Simulation summary

Formula, Space group, Case, Functional, Remark, Surface energy [J/m^2], measured
(110) Cs1 Se3 V1 surface, C222₁, 12.9 Å thick, HISS, doubtful: it includes the strain energy of another functional's geometry, 0.1, -
Au3SbBi2, Cmcm, "(100) surface, 6.8 Å film", DFT (r2SCAN), -, 0.5, -
(11-20) Fe surface, P6/mmm, 7.6 Å thick, DFT (PBEsol), doubtful, 2.6, Fe (Im-3m): mean surface energy = 2 J/m²
Rb2HgGeSe4, I-42m, "(001) surface, 13.8 Å film", DFT-LDA, doubtful: it includes the strain energy of another functional's geometry, 0.7, -
(100) Co3 Mn4 Rh1 surface, I4/mmm, 8.1 Å thick, r2SCAN+rVV10, -, 2.6, -
(010) As1 Ga1 In2 P2 surface, Cm, 8.2 Å thick, DFT-LDA, doubtful: it includes the strain energy of another functional's geometry, 0.8, -
(110) Mn3 Nb2 Ti1 surface, P4/mmm, 8.5 Å thick, PET-OMat-S (machine-learned potential), -, 2.4, -
(100) C5 Ta4 W1 surface, C2/m, 4.5 Å thick, DFT (PBEsol), -, 3.7, -
(11-20) ordered K₁.₅Na₁.₅Bi surface, P3m1, 11.3 Å thick, DFT (PBEsol), -, 0.3, -
(11-20) Al2 Ga3 Y1 surface, P-3m1, 11.3 Å thick, DFT (PBEsol), -, 1.1, -
(001) Bi1 Ga1 Se3 surface, P2₁/m, 20.0 Å thick, r2SCAN+SOC, doubtful: it includes the strain energy of another functional's geometry, 0.3, -
(100) N1 Pt1 Sc1 Ti2 surface, I4/mcm, 8.5 Å thick, optB88-vdW, doubtful: it includes the strain energy of another functional's geometry, 2.2, -
(010) Li1 Na1 Se2 Zn1 surface, C2/m, 4.0 Å thick, DFT (r2SCAN), -, 0.4, -
(100) Ag5 Au3 surface, I-4m2, 6.1 Å thick, EAM (force field), -, 1.0, -
(110) Al2 N1 P1 surface, Pmc2₁, 9.0 Å thick, DFT-LDA, doubtful: it includes the strain energy of another functional's geometry, 1.0, -
(001) C4 O1 Ti5 surface, Immm, 22.8 Å thick, DFT (r2SCAN), -, 3.6, -
Y3Sc7, C2/m, "(110) surface, 9.0 Å film", HISS, doubtful: it includes the strain energy of another functional's geometry, 1.2, -
(100) Ca1 Cu1 Sn1 surface, P4/nmm, 4.4 Å thick, SOGGA, doubtful: it includes the strain energy of another functional's geometry, 0.9, -
(11-20) Ag2 La1 Mg1 surface, P6₃/mmc, 9.6 Å thick, DFT (r2SCAN), -, 0.9, -
(0001) Fe4 Ni1 surface, R-3m, 10.0 Å thick, MACE-MPA-0 (machine-learned potential), -, 2.1, -
(110) Bi2 In3 Sr2 surface, C2/m, 9.5 Å thick, DFT (PBEsol), -, 0.4, -
(11-20) Bi1 Br6 Cs1 Ge1 surface, P312, 3.6 Å thick, DFT (r2SCAN), -, 0.1, -
(100) Hf1 Nb1 Ta1 surface, I4mm, 8.4 Å thick, HISS, doubtful: it includes the strain energy of another functional's geometry, 2.2, -
(0001) 9R Li surface, R-3m, 5.0 Å thick, BLYP, doubtful: it includes the strain energy of another functional's geometry, 0.3, -